compound & space group & system & method & V/N [Å3/atom] \\
\hline
B2 MoW & - & - & optB88-vdW & 16.0 \\
Cu2GaAlO4 & P-3m1 & +2% biaxial strain in the (0001) plane & DFT (r2SCAN) & 10.7 \\